Simulation summary

rhombohedral Sc₄RhCo₂Zn (space group #166), point defect Ir_{Co}, 25% Ir / r2SCAN meta-GGA / DOS near EF (about ±0.4 eV) 0.534 states/eV per atom / spin polarization P close to the Fermi level 0.68 % / net spin magnetization integrated over the cell 1.502 μB / largest single-site spin moment (m_max) 1.423 μB
orthorhombic Al₄Co₄Ni₄Cu₃Ag (space group #71) / HSE03 / DOS near EF (about ±0.4 eV) 0.352 states/eV per atom / spin polarization P close to the Fermi level -7.55 % / largest single-site spin moment (m_max) 1.903 μB
A15 V₃Au (space group #223), point defect Sc_{V}, 1 in 24 / HSE06 hybrid DFT / DOS near EF (about ±0.4 eV) 0.818 states/eV per atom
Mg14NbBi (space group P-6m2), neutral Mg vacancy (next to 1 Bi, 10 Mg and 1 Nb), 48-atom cell / HSE06 hybrid DFT / DOS near EF (about ±0.4 eV) 0.404 states/eV per atom
orthorhombic WIr₂Co (space group #40) / AM05 / DOS near EF (about ±0.4 eV) 0.713 states/eV per atom / largest single-site spin moment (m_max) 0.048 μB
orthorhombic Fe₃Ni₂Pd₃ (space group #65) / WC / DOS near EF (about ±0.4 eV) 0.802 states/eV per atom / spin polarization P close to the Fermi level -56.89 % / largest single-site spin moment (m_max) 2.984 μB
tetragonal YCu₄Zn₂ (space group #139), neutral point defect Y_{Cu}, 28-atom cell / DFT (PBEsol) / DOS near EF (about ±0.4 eV) 0.395 states/eV per atom
tetragonal MnV₂O₄ (space group #141), point defect Ti_{V}, 1 in 8 / DFT (PBEsol) (remark: not the ground state) / DOS near EF (about ±0.4 eV) 0.744 states/eV per atom / spin polarization P close to the Fermi level 53.96 % / net spin magnetization integrated over the cell 32.58 μB / largest single-site spin moment (m_max) 3.932 μB
orthorhombic Ti₅Ta₅Si₆ (space group #38) / r2SCAN+SOC / DOS near EF (about ±0.4 eV) 0.652 states/eV per atom
monoclinic Hf₃Ni₄Ge₂Si₂ (space group #12) / r2SCAN+SOC / DOS near EF (about ±0.4 eV) 0.341 states/eV per atom
orthorhombic SrMg₅Zn₂ (space group #71), neutral point defect V_{Zn}, 24-atom cell / r2SCAN meta-GGA / DOS near EF (about ±0.4 eV) 0.459 states/eV per atom
tetragonal TaW₆Al (space group #123), neutral point defect W_{Ta}, 32-atom cell / TASK / DOS near EF (about ±0.4 eV) 0.614 states/eV per atom
trigonal HfTiNbN₃ (space group #156), point defect C_{N} (next to 3 Hf and 3 Nb), 1 in 27 / SCAN+rVV10 (remark: doubtful: the result may have an error that comes from the set-up or the analysis) / DOS near EF (about ±0.4 eV) 0.355 states/eV per atom
tetragonal indium bismuthide (space group #129) / TM / DOS near EF (about ±0.4 eV) 0.344 states/eV per atom
monoclinic Y₃Mn₂Ge₇ (space group #10), neutral point defect V_{Ge} (site 3 of 4), 24-atom cell / HSE06 hybrid DFT / DOS near EF (about ±0.4 eV) 0.391 states/eV per atom / spin polarization P close to the Fermi level -16.06 % / net spin magnetization integrated over the cell 11.79 μB / largest single-site spin moment (m_max) 3.555 μB
monoclinic Ba₂SrPd₉ (space group #12), neutral point defect Baᵢ, 36-atom cell / r2SCAN meta-GGA / DOS near EF (about ±0.4 eV) 0.542 states/eV per atom